compound	space group	method	result
Y8As3S4	C2/m	r2SCAN	formation energy -1.94 eV/atom
trigonal manganese titanium sulfide MnTi₂S₆	P3̄m1, trigonal	Meep, on r2SCAN with the gap of HSE06	wire-grid extinction ratio at 365 nm 16.0 dB; wire-grid transmittance at 365 nm 69 %
tetragonal zinc zirconium nitride ZnZr₈N₄	I4/m, tetragonal	r2SCAN	shear modulus 70 GPa; Young's modulus 182 GPa
rhombohedral Sr₃Bi₂Te₂S₄	R3̄m, rhombohedral	r2SCAN+rVV10	magnetic moment 0.00 μB/atom
h-Fe₇C₃(101̄2) surface	-	r2SCAN	surface energy 2.05 J/m2
tetragonal intermetallic VFeCo₄Ga₂	I4₁/amd, tetragonal	r2SCAN	density 8.65 g/cm³; energy above competing phases 11 meV/atom; cohesive energy 4.51 eV/atom; states at Fermi level 0.30 per eV per atom
Mg2InSbN4	Pmn21	G0W0 from r2SCAN (with r2SCAN's spin-orbit coupling added)	calculated excess of the least direct gap over the band gap by G0W0 with spin-orbit coupling 0.00 eV
monoclinic strontium metatantalate	C2/c, monoclinic	r2SCAN+rVV10	largest acousto-optic figure of merit for longitudinal sound 2.57 10⁻¹⁵ s³/kg; largest Brillouin figure n⁷p²/ρv 151.1 10⁻⁹ m² s/kg; change of the mean refractive index with pressure 3.49 10⁻³ per GPa; largest stress-optic coefficient 12.1 per TPa